{"compound": "C₄H₈N₁₀O₈", "space_group": "P1̄", "system": "at a pressure of 1 GPa", "method": "rVV10", "remark": "doubtful", "CBM effective mass [mₑ]": 4.23}
{"compound": "As1 Mg1 P1 Si1", "space_group": "C2", "system": "C2-ordered", "method": "PBEsol", "CBM effective mass [mₑ]": 0.36}
{"compound": "Mg2 N3 Ta1", "space_group": "C2/c", "system": "uniaxial [010] strain of +1.5%, laterally clamped", "method": "HSE06", "CBM effective mass [mₑ]": 0.58}
{"compound": "C₂₈H₁₄O₆", "space_group": "P2₁/c", "system": "at a pressure of 4 GPa", "method": "rVV10", "remark": "doubtful: the cell isn't fully relaxed", "CBM effective mass [mₑ]": 1.74}